Within DFT-HSE06, the (11$\bar{2}$0) face of Co$_{5}$Fe$_{3}$ in P3m1 (3.7 Å film) is found to have a density of electronic states g(E) within roughly 0.2 eV on either side of the Fermi level of 0.223 states/eV per atom, a degree of spin polarisation around E$_{F}$ of -2.83 % and a maximum local spin moment of 3.275 Bohr magnetons.

Within DFT-PBEsol, Ru2NiAl3 in P4/mmm is found to have a density of electronic states g(E) within roughly 0.2 eV on either side of the Fermi level of 0.588 states/eV per atom.

The (110) surface of La2NiSn4 in Amm2 (4.8 Å film) was studied in DFT-r2SCAN, where its density of electronic states g(E) within roughly 0.2 eV on either side of the Fermi level equals 0.586 states/eV per atom.

Within DFT-r2SCAN, a (010) film of MgCoGa2 (about 7 Å thick (on the ordered crystal's own axes), with Sn for the outermost Ga) is found to have a density of electronic states g(E) within roughly 0.2 eV on either side of the Fermi level of 0.619 states/eV per atom.

The (11-20) surface of BaZrPd2Sb2 in P-3m1 (9.1 Å film) was studied in DFT-PBEsol, where its density of electronic states g(E) within roughly 0.2 eV on either side of the Fermi level equals 0.438 states/eV per atom.

The (110) surface of ScAuAg in P4/mmm (9.9 Å film) was studied in DFT-r2SCAN, where its density of electronic states g(E) within roughly 0.2 eV on either side of the Fermi level equals 0.571 states/eV per atom.

The (101) face of Co$_{2}$PdTi$_{2}$ in P4/mbm (5.3 Å film) was studied in DFT-r2SCAN, where its density of electronic states g(E) within roughly 0.2 eV on either side of the Fermi level equals 0.702 states/eV per atom.

Within DFT-PBEsol, the (11$\bar{2}$0) face of CaPtZn$_{2}$ in R3m (4.4 Å film) is found to have a density of electronic states g(E) within roughly 0.2 eV on either side of the Fermi level of 0.543 states/eV per atom.

A (100) film of Mo2CoB2 (about 11 Å thick) was studied in DFT-PBEsol, where its density of electronic states g(E) within roughly 0.2 eV on either side of the Fermi level equals 0.709 states/eV per atom.

MoNTa in R3m was studied in BEEF-vdW, where its density of electronic states g(E) within roughly 0.2 eV on either side of the Fermi level equals 0.620 states/eV per atom and its avg. Fermi velocity v$_{F}$ equals 3.579 10⁵ m/s.

Within vdW-DF2, the (11$\bar{2}$0) face of MgSc$_{2}$Se in R$\bar{3}$m (7.2 Å film) is found to have a density of electronic states g(E) within roughly 0.2 eV on either side of the Fermi level of 0.949 states/eV per atom.

Within DFT-PBEsol, Ge$_{2}$Hf in P6$_{2}$22 is found to have a density of electronic states g(E) within roughly 0.2 eV on either side of the Fermi level of 0.362 states/eV per atom.

The (110) face of IrTa in I4$_{1}$/amd (9.6 Å film) was studied in DFT-r2SCAN, where its density of electronic states g(E) within roughly 0.2 eV on either side of the Fermi level equals 0.672 states/eV per atom.

Within DFT-r2SCAN, a thin (100)-oriented layer of InScZr (about 8 Å thick, with Tl for the outermost In) is found to have a density of electronic states g(E) within roughly 0.2 eV on either side of the Fermi level of 1.008 states/eV per atom.

Within OFR2, the (001) face of Cu$_{4}$P$_{2}$Y in P4$_{2}$/mnm (7.5 Å film) is found to have a density of electronic states g(E) within roughly 0.2 eV on either side of the Fermi level of 0.282 states/eV per atom.

GaPd$_{2}$Sc$_{2}$ in Immm was studied in AM05, where its density of electronic states g(E) within roughly 0.2 eV on either side of the Fermi level equals 0.674 states/eV per atom.